Cr7 Ge1 (P4/mmm)
functional: DFT-r2SCAN
largest atomic magnetic moment: 2.60 μB
spontaneous magnetization: 0.22 T
magnitude of the spin polarisation P at the Fermi energy: 86 %

TiWS4 (Cm)
functional: r²SCAN+rVV10
remark: the magnetic order is undecided
largest atomic magnetic moment: 0.34 μB
spontaneous magnetization: 0.01 T
magnitude of the spin polarisation P at the Fermi energy: 30 %
ferromagnetic stabilization energy relative to the lowest competing magnetic order: 0.0 meV per magnetic atom

Fe3 Ga2 Ti1 (P-3m1)
functional: DFT-r2SCAN
remark: the magnetic order is undecided
largest atomic magnetic moment: 2.54 μB
spontaneous magnetization: 0.84 T
magnitude of the spin polarisation P at the Fermi energy: 68 %

Ga1 Mo1 O2 (P2_1/m)
functional: DFT-r2SCAN
largest atomic magnetic moment: 1.60 μB
spontaneous magnetization: 0.00 T
magnitude of the spin polarisation P at the Fermi energy: 0.00 %
ferromagnetic stabilization energy relative to the lowest competing magnetic order: -174 meV per magnetic atom